Simulation summary

1. LiGeNO in Pmmn, on the lattice of LiSnNO: r²SCAN calculated bandgap 1.20 eV
2. Pt$_{3}$CuAl$_{4}$ in Pmmm: MS2 (remark: doubtful: it includes the strain energy of another functional's geometry) formation energy per atom -0.78 eV per atom
3. OsO4 in C2/c, at 1.5 GPa: HSE06+D3 median energy of optical excitations 7.702 eV
4. Ni$_{3}$Te$_{4}$ in R$\bar{3}$m: r²SCAN-L DOS within ~0.2 eV of E$_{F}$ 0.732 states/eV per atom
5. Ba$_{5}$Bi$_{2}$OTe in P4/mmm: HSE C$_{33}$ 56.68 GPa, C$_{44}$ 15.04 GPa, Poisson's ratio (Hill) 0.254, polycrystalline longitudinal sound velocity 3.145 km/s, polycrystalline shear wave velocity 1.806 km/s, elastic Debye temperature θ$_{D}$ 175.7 K
6. C$_{3}$Si$_{7}$ in Cm: r²SCAN cell volume per atom 13.6 Å³/atom
7. C$_{8}$H$_{6}$N$_{2}$O$_{2}$S$_{4}$ in P$\bar{1}$, at 0.5 GPa: HISS calculated lowest direct bandgap 2.263 eV, hole effective mass m$_{h}$* harmonically averaged over directions 0.778 m₀
8. Ti$_{3}$Pd$_{2}$PtIn$_{3}$ in P$\bar{6}$2m, +3.6% uniaxial strain along [0001]: LDA DOS within ~0.2 eV of E$_{F}$ 0.847 states/eV per atom, maximum spin magnetic moment on a single atom 0.000 μB
9. Co$_{6}$NiSn$_{2}$Si$_{2}$ in P3m1: r²SCAN DOS within ~0.4 eV of E$_{F}$ 0.659 states/eV per atom, degree of spin polarisation around E$_{F}$ -33.25 %, maximum spin magnetic moment on a single atom 1.663 μB
10. MgV$_{3}$Fe$_{8}$ in R3m, on the lattice of MgTa3Fe8: r²SCAN (remark: doubtful) magnetic moment per atom 1.28 μB per atom
11. Cd$_{4}$Zn$_{6}$TeS$_{3}$Se$_{6}$ in Pm: MACE-MPA-0 (machine-learned potential) cell volume per atom 25.6 Å³/atom
12. InSb3S2Te4 in Pm: GW (G0W0@HSE06) calculated lowest direct bandgap 1.135 eV